Calculated properties

1. monoclinic ZrO2 [P21/c], F on O's site next to N on O's site, charge 0, on the O site with 3 Zr at 2.05 to 2.16 Å and the O site with 4 Zr at 2.15 to 2.27 Å, atom: Zr with 5 O at 2.06 to 2.26 Å, 1 N at 2.12 Å and 1 F at 2.32 Å, 2.1 Å from the defect: HSE06 ΔSCF on r²SCAN geometries (remark: such values missed their lab check, which had only other elements) Zr 3d core-level shift (CLS) referenced to the ideal bulk crystal -0.31 eV